Computed values

Al-terminated NiAl(100) with one Ni atom 1.4 Å below the surface replaced by Ga by BEEF-vdW on rescaled rev-vdW-DF2 geometries (remark: the same calculation in rev-vdW-DF2 missed its lab check on pure metals; run without spin, though it may be magnetic; metastable, as the impurity lies over 1 eV lower away from the site; reference state: run without spin, though it may be magnetic) => segregation energy (from the like site 4.3 Å deep, negative if this site is favored) -0.17 eV
Ta in Im-3m, #229, substitutional Se on the Ta site at the maximum of the generalized stacking fault energy (GSFE) curve for 1/2[1-11] slip on the (110) plane by r2SCAN (remark: not checked against measurements) => segregation energy (on the site nearest the fault plane, negative if bound) -0.613 eV, change in the fault energy per 1% of sites (estimated for a dilute random solution) -16.0 mJ/m²
HfN in Fm-3m, #225, Ga_Hf at the (111) CTB with a cation twin plane by PBEsol on r²SCAN geometries (remark: not checked against measurements) => segregation energy (on the site nearest the fault plane, negative if bound) 0.807 eV, segregation energy (on the lowest site near the fault, negative if bound) -0.063 eV
Ir in place of one Rh atom 2.3 Å below the Al/Rh-terminated RhAl(110) surface by rev-vdW-DF2 (remark: this method missed its lab check on pure metals; reference state: run without spin, though it may be magnetic) => segregation energy (from the like site 4.3 Å deep, negative if this site is favored) 0.04 eV